First-principles data

r²SCAN+rVV10 predicts that an uncharged 180° domain wall in an SnS-type monolayer of SnSe (at +4% strain along the armchair axis with the other axis held, started on a row with an upper metal, two walls per 10 cells) (remark: not checked against measurements; the wall may be at a saddle, and functionals differ widely) has a domain-wall energy per unit length (negative when stripes are favoured) of 74.73 meV/Å, a wall width (from the steepest gradient between rows) of 5.8 Å and a maximum polar displacement between domain walls normalized to the single-domain value of 0.99.